First-principles data

Calculations on CH2CHCH2O adsorbed on Rh(111) with r2SCAN+rVV10//rev-vdW-DF2 (remark: the same calculation in rev-vdW-DF2 missed its lab check; the slab's lower magnetic state isn't used) yield a formation energy (against CH4(g), H2O(g) and H2(g)) of 2.73 eV. Calculations on CHC* on Hf/N-terminated HfN(100) with rev-vdW-DF2 (remark: this method missed its lab check; the program warned about an electronic state) yield a formation energy (against CH4(g) and H2(g)) of 3.11 eV. With HSE06 (relaxed in HSE06), we obtain for Cl on O's site in amorphous In-Ga-Zn oxide (In:Ga:Zn = 2:1:1) (at an O site originally bonded to Ga at 1.84 Å, Zn at 1.86 Å, In at 2.14 Å, Fermi level at the conduction band minimum, against ½Cl2 and ½O2) (remark: a learned potential made the glass; not checked against measurements; one site in one model; includes a lasting rearrangement of the glass) a formation energy (charge +1) of 1.14 eV. Calculations on cyclo[C(CHCH)CH(O)CHCHCHCH] adsorbed on Ru(10-15) with rev-vdW-DF2 (remark: this method missed its lab check) yield a formation energy (against CH4(g), H2O(g) and H2(g)) of 6.32 eV. With RPBE//rev-vdW-DF2, we obtain for SiH3SiH2SiH2 adspecies on the Si termination of Mo5Si3(110) (remark: the same calculation in rev-vdW-DF2 missed its lab check; a bond is so stretched that an adsorbate may be little more than its pieces; some starts fell apart, so it may be short-lived) a formation energy (against SiH4(g) and H2(g)) of -0.40 eV. Calculations on SiH2Cl adsorbed on Si-terminated NbSi2(10-12) with r2SCAN+rVV10//rev-vdW-DF2 (remark: the same calculation in rev-vdW-DF2 missed its lab check) yield a formation energy (against SiH4(g), HCl(g) and H2(g)) of -1.85 eV. With DD-PBE0, we obtain for interstitial H in non-crystalline In-Ga oxide of metal ratio In:Ga = 2:1 (averaged across sites, EF at the CBM, relative to half the H2 energy) (remark: a learned potential made the glass; not checked against measurements; some of its traps are shallow in r2SCAN, and may ionise in a larger cell) a formation energy (charge -1) of 0.69 eV. Calculations on IrI* on Al/Ir-terminated IrAl(110) with RPBE//rev-vdW-DF2 (remark: the same calculation in rev-vdW-DF2 missed its lab check) yield a formation energy (against Ir(s), HI(g) and H2(g)) of -0.13 eV. With DD-PBE0, we obtain for interstitial O2 in amorphous In-Zn-O (In:Zn = 1:5) (at a site beside a void where it rests at charge 0 as a triplet O2 molecule, with O bonded to Zn at 2.35 Å, Zn at 2.46 Å, and O bonded to Zn at 2.43 Å, Fermi level at the conduction band minimum, against O2 gas) (remark: a learned potential made the glass; not checked against measurements, and a related check on crystals missed; without dispersion; one site in one model) a formation energy (charge 0) of 1.98 eV, a formation energy (charge -1) of 0.95 eV and a formation energy (charge -2) of 0.03 eV. With r2SCAN+rVV10//rev-vdW-DF2, we obtain for Mo(110) with adsorbed SiI2CH3 (remark: the same calculation in rev-vdW-DF2 missed its lab check) a formation energy (against CH4(g), SiH4(g), HI(g) and H2(g)) of -2.89 eV. With r²SCAN, we obtain for interstitial Cl in non-crystalline In-Ga oxide of metal ratio In:Ga = 3:1 (relative to ½Cl2 with EF at the conduction band minimum, for a site whose q = -1 configuration is chloride, Cl bridging two In atoms at 2.56 and 2.63 Å) (remark: a learned potential made the glass; not checked against measurements; one site in one model) a formation energy (charge -1) of -0.11 eV. Calculations on a-InGaZnO (In:Ga:Zn = 5:1:6) with one O atom replaced by Cl (O site originally coordinated by three In at 2.14, 2.20 and 2.21 Å, Fermi level at the CBM, relative to ½Cl2 and ½O2) with HISS (remark: a learned potential made the glass; not checked against measurements; one site in one model) yield a formation energy (charge +1) of 1.28 eV. With DD-PBE0, we obtain for interstitial O in non-crystalline Ga2O3 (EF = Ec, μ = ½E(O2), O_a–O_b peroxo species when q = 0, r(O_a–Ga) = 1.95, 2.10 Å, r(O_b–Ga) = 1.93, 2.01 Å) (remark: a learned potential made the glass; not checked against measurements, and a related check on crystals missed; one site in one model) a formation energy (charge 0) of 0.87 eV and a formation energy (charge -2) of -3.41 eV. Calculations on an interstitial O2 molecule in a-InGaZnO of composition In:Ga:Zn = 5:1:3 (at a site beside a void where it rests at charge 0 as a triplet O2 molecule, with O bonded to Zn at 2.47 Å, In at 2.64 Å, and O bonded to Zn at 2.40 Å, Fermi level at the conduction band minimum, against O2 gas) with HSE (remark: a learned potential made the glass; not checked against measurements, and a related check on crystals missed; without dispersion; one site in one model; includes a lasting rearrangement of the glass) yield a formation energy (charge -1) of 0.85 eV. Calculations on interstitial F in non-crystalline Ga-Zn oxide of metal ratio Ga:Zn = 5:1 (fluoride site at q = -1, F–Ga bond lengths 1.96 and 2.06 Å, Fermi level at the CBM, referenced to ½F2) with DD-PBE0 (remark: a learned potential made the glass; not checked against measurements; one site in one model) yield a formation energy (charge -1) of -4.50 eV. Calculations on F on O's site in amorphous InGaZnO4 (cooled at 270 K/ps) (at an O site originally bonded to Ga at 1.88 Å, In at 2.18 Å, Ga at 2.22 Å, In at 2.30 Å, Fermi level at the conduction band minimum, against ½F2 and ½O2) with HSE06 (relaxed in HSE06) (remark: a learned potential made the glass; not checked against measurements; one site in one model; may include the glass's own relaxation; includes a lasting rearrangement of the glass) yield a formation energy (charge -1) of 0.16 eV. Calculations on SiI2OCH(CH2N(CH3)2)(CH3) adsorbed on the Si-terminated (111) surface of NiSi2 with RPBE//rev-vdW-DF2 (remark: the same calculation in rev-vdW-DF2 missed its lab check) yield a formation energy (against CH4(g), NH3(g), H2O(g), SiH4(g), HI(g) and H2(g)) of 3.98 eV. With RPBE//rev-vdW-DF2, we obtain for Al(C2H5)Cp adsorbed on Al/Ni-terminated NiAl(110) (remark: the same calculation in rev-vdW-DF2 missed its lab check) a formation energy (against Al(s), CH4(g) and H2(g)) of 7.92 eV. With RPBE//rev-vdW-DF2, we obtain for SiH2CH3 adsorbed on Si-terminated C54-TiSi2(111) (remark: the same calculation in rev-vdW-DF2 missed its lab check) a formation energy (against CH4(g), SiH4(g) and H2(g)) of 0.34 eV. With HSE06 (relaxed in HSE06), we obtain for a-InGaZnO (In:Ga:Zn = 3:2:1) with one O atom replaced by Cl (oxygen position formerly bound to gallium (1.84 Å) and indium (2.08, 2.11 Å), electron chemical potential at the CBM, atomic references ½Cl2 and ½O2) (remark: a learned potential made the glass; not checked against measurements; one site in one model) a formation energy (charge +1) of 1.84 eV. With HSE, we obtain for H_O (one H on an O site) in amorphous In-Ga-Zn oxide with In:Ga:Zn = 4:2:3 (mean over sites, EF = E_CBM, vs. ½O2 and ½H2) (remark: a learned potential made the glass; not checked against measurements) a formation energy (charge +1) of 3.02 eV. Calculations on Al(C2H5) on Al/Sc-terminated Al3Sc(111) at an initial Al adatom coverage of 13.8 × 10¹⁴ cm⁻² (simulation cell of 1.16 nm² in the surface plane) with r2SCAN+rVV10//rev-vdW-DF2 (remark: the same calculation in rev-vdW-DF2 missed its lab check on clean surfaces) yield a formation energy (against Al(s), CH4(g) and H2(g)) of 1.24 eV and a change in adsorption energy from the clean surface (positive if weaker) of 0.39 eV. With r2SCAN+rVV10//rev-vdW-DF2, we obtain for Cu(111) with adsorbed SiCHCH2 (remark: the same calculation in rev-vdW-DF2 missed its lab check) a formation energy (against CH4(g), SiH4(g) and H2(g)) of 2.38 eV. With optB88-vdW//rev-vdW-DF2, we obtain for the adsorbed Ta(HBr)(NH)Br2 species on the N-terminated (10-11) facet of ε-phase TaN (remark: the same calculation in rev-vdW-DF2 missed its lab check; some starts fell apart, so it may be short-lived) a formation energy (against Ta(s), HBr(g), NH3(g) and H2(g)) of -6.40 eV. With r2SCAN+rVV10//rev-vdW-DF2, we obtain for SiN(C(CH3)(NCH3))(CH3) adsorbed on Ni/Si-terminated NiSi(111) (remark: the same calculation in rev-vdW-DF2 missed its lab check) a formation energy (against CH4(g), NH3(g), SiH4(g) and H2(g)) of 2.24 eV. With r2SCAN+rVV10//rev-vdW-DF2, we obtain for CH3NCH/CoSi2(111) (Si-terminated, Si precoverage 13.5 nm⁻²) (simulation cell of 1.12 nm² in the surface plane) (remark: the same calculation in rev-vdW-DF2 missed its lab check on clean surfaces; the surface itself rearranges) a formation energy (against CH4(g), NH3(g) and H2(g)) of 2.00 eV and a change in adsorption energy from the clean surface (positive if weaker) of -0.04 eV. With HSE, we obtain for F interstitial in amorphous In-Ga-Zn-O (In:Ga:Zn = 2:1:2) (site where it relaxes to a fluoride ion in charge state -1, d(F–Zn) = 2.03, 2.48 Å, d(F–In) = 2.26 Å, EF = E_CBM, μ_F = ½E(F2)) (remark: a learned potential made the glass; not checked against measurements; one site in one model) a formation energy (charge -1) of -2.86 eV. Calculations on N on O's site in amorphous Ga-Zn oxide (Ga:Zn = 1:1) (at an O site originally bonded to Ga at 1.80 Å, Ga at 1.83 Å, Zn at 1.95 Å, Fermi level at the conduction band minimum, against ½N2 and ½O2) with r²SCAN (remark: a learned potential made the glass; not checked against measurements, and a related check on crystals missed; a single hole may be bound too weakly; one site in one model) yield a formation energy (charge 0) of 4.48 eV. Calculations on surface-bound MoN(CO) on (001)-oriented, Mo/N-terminated beta-phase Mo2N with RPBE//rev-vdW-DF2 (remark: the same calculation in rev-vdW-DF2 missed its lab check) yield a formation energy (against Mo(s), CH4(g), H2O(g), NH3(g) and H2(g)) of 2.83 eV. With RPBE//rev-vdW-DF2, we obtain for Al(acac)I adsorbed on Al/Co-terminated CoAl(110) (acac: acetylacetonate) (remark: the same calculation in rev-vdW-DF2 missed its lab check; a pose with a barely broken bond is lower; some starts fell apart, so it may be short-lived) a formation energy (against Al(s), CH4(g), H2O(g), HI(g) and H2(g)) of 2.54 eV. Calculations on CH2N(CH2)CHCH on Ni-terminated delta-Ni2Si(100) (axes b < a < c) with optB88-vdW//rev-vdW-DF2 (remark: the same calculation in rev-vdW-DF2 missed its lab check) yield a formation energy (against CH4(g), NH3(g) and H2(g)) of 4.60 eV. Calculations on an N vacancy near the interface of SiO2 on Si3N4 (5.0 Å into the amorphous Si3N4 from interface 2, at a site bonded to 3 Si, Fermi level at the VBM of amorphous Si3N4, against N2 molecules) with HSE (remark: one site in one model; not checked against measurements) yield a formation energy (charge +1) of 1.41 eV, a formation energy (charge 0) of 3.43 eV and a formation energy (charge -1) of 4.38 eV.